DFT results

orthorhombic Ca₃Mn₂O₅ (#71) / MACE-MPA-0 (machine-learned potential) / highest zone-center phonon frequency of the computed cell: 558.9 1/cm